Computed values

| crystal | space group | case | functional | remark | result |
|---|---|---|---|---|---|
| Nb6Mn3O11 | P-3m1 | neutral O vacancy (next to 4 Nb), 40-atom cell | HSE06 hybrid DFT | not the ground state | calculated largest gap near E_F 0.550 eV; calculated energy of the lowest unoccupied state relative to the highest occupied state 0.550 eV; net spin magnetization integrated over the cell 30 μ_B; max. atomic spin moment m_s 4.398 μ_B |
| HfNi2Si2 | P4/nmm | - | PET-OMat-S (machine-learned potential) | - | elastic stiffness c44 86.59 GPa; Poisson's ratio (Hill) 0.323; polycrystalline longitudinal sound velocity 5.508 km/s; aggregate shear-wave velocity V_S 2.814 km/s; Debye temperature from elastic constants 393.8 K |